{"compound": "gaseous GaCl2(hmds)", "system": "name: (bis(trimethylsilyl)amido)dichlorogallium", "method": "ωB97X-D3(BJ)", "stockholder (Hirshfeld) charge on Ga [e]": 0.53, "per-atom Cl Hirshfeld charge [e]": -0.21, "ligand charge (Hirshfeld), bis(trimethylsilyl)amide [e]": -0.11}